Computed values

MACE-MPA-0 (machine-learned potential) gives intermetallic Mn3InGaAl [Pm, #6] (remark: doubtful: it relaxed to a cell whose proportions differ from the given one's by over 8%) an E_mix (ref. Mn3Ga2Al and Mn3In2Al, both Cmmm) of 19.49 meV/atom.